First-principles data

crystal  symmetry  functional  net magnetic moment [μB/atom]
InGa2NpCl6  R3  r2SCAN+rVV10  0.40
Nb5Cr4Ru  P4/mmm  r²SCAN  0.22